{"compound": "YZr5Zn6", "space_group": "Immm", "method": "r2SCAN meta-GGA", "mean atomic volume [Å³/atom]": 18.9}
{"compound": "tetragonal intermetallic InAg6Ga", "space_group": "P4/mmm, No. 123", "method": "DFT (PBEsol)", "electronic DOS in a window of about ±0.4 eV centered on the Fermi energy [states/eV per atom]": 0.303}
{"compound": "monoclinic HCuTlSeO5", "space_group": "P21/m, No. 11", "system": "Tl-site Pb (PbTl), site fraction 1/4", "method": "LDA+U", "remark": "not the ground state", "total magnetization of the cell [μ_B]": 3, "largest on-site spin moment [μ_B]": 0.639}
{"compound": "tetragonal intermetallic CoPt2Ni", "space_group": "I4/mmm, No. 139", "system": "(1 0 0) facet, t_film = 3.8 Å", "method": "DFT (PBEsol)", "workfunction [eV]": 5.46}
{"compound": "monoclinic CoSBr", "space_group": "C2/m, No. 12", "system": "sheet, 1-layer slab", "method": "r²SCAN+rVV10", "conduction band minimum below the vacuum level [eV]": 4.84}
{"compound": "tetragonal Cs5AuBr4 (cesium gold bromide)", "space_group": "I4/mmm, No. 139", "system": "(0 0 1) facet, t_film = 18.0 Å", "method": "AM05", "conduction band minimum below the vacuum level [eV]": 1.48}
{"compound": "monoclinic intermetallic CaAuZn3", "space_group": "C2/c, No. 15", "system": "Au-site Cd (CdAu), site fraction 1/6", "method": "vdW-DF2", "electronic DOS in a window of about ±0.4 eV centered on the Fermi energy [states/eV per atom]": 0.456}
{"compound": "RuFeAl2", "space_group": "Fm-3m", "system": "Si substituting for Al, 1 in 16", "method": "SevenNet-l3i5 (machine-learned potential)", "substitutional energy [eV]": -0.43}